(001)-oriented RuInO4 surface (P2/c), slab thickness = 5.2 Å; PBEsol (remark: not the ground state); density of electronic states g(E) within roughly 0.2 eV on either side of the Fermi level: 0.409 states/eV per atom; near-EF spin polarization: 56.55 %; largest atomic spin magnetic moment: 0.480 μ_B
(100)-oriented YNbSn surface (P4/nmm), slab thickness = 8.3 Å; HSE06 (remark: doubtful); density of electronic states g(E) within roughly 0.2 eV on either side of the Fermi level: 0.447 states/eV per atom
(010)-oriented MgNi2As surface (Cmcm), slab thickness = 4.8 Å; r²SCAN; density of electronic states g(E) within roughly 0.2 eV on either side of the Fermi level: 0.507 states/eV per atom
(110)-oriented HfZr2Ag surface (P4/mmm), slab thickness = 6.7 Å; HSE06; density of electronic states g(E) within roughly 0.2 eV on either side of the Fermi level: 0.989 states/eV per atom
(110)-oriented Ta5WC6 surface (C2/m), slab thickness = 8.9 Å; r2SCAN+SOC; density of electronic states g(E) within roughly 0.2 eV on either side of the Fermi level: 0.378 states/eV per atom
Ca3Mg4Y2, (0001) film, about 10 Å thick (on the ordered crystal's own axes), with Ba for the outermost Ca; LDA (VWN); density of electronic states g(E) within roughly 0.2 eV on either side of the Fermi level: 1.244 states/eV per atom
ZrAu2 (I4/mmm), (100) surface, 3.5 Å film; LDA; density of electronic states g(E) within roughly 0.2 eV on either side of the Fermi level: 0.816 states/eV per atom
FeRh4Si2 (R-3m), (0001) surface, 6.6 Å film; r²SCAN; density of electronic states g(E) within roughly 0.2 eV on either side of the Fermi level: 0.604 states/eV per atom; near-EF spin polarization: -51.47 %; largest atomic spin magnetic moment: 3.330 μ_B